## potassium tetraperoxoniobate (K3Nb(O2)4) [I-42m]
DD-r2SCANH with spin-orbit coupling results
difference between the lowest direct and fundamental band gaps (E_dir − E_g) in DD-r2SCANH: 0.15 eV